Computed values

* interstitial N at the coincidence interface of B20 CoSi(001) with N-terminated TiN(111), Γ = 1/1.15 atoms/nm², 6:15 interface supercell, twisted by 0°, TiN lattice strained 1.5% and -2.4%: r²SCAN (remark: not checked against measurements; an idealized interface, with no sites tried inside the TiN; may not be fully relaxed; the host has moments that may be an artifact; the interface was relaxed in a higher electronic state) free-surface segregation energy from an interstitial site in bulk CoSi (negative if bound) (solute on the CoSi fracture surface) -3.16 eV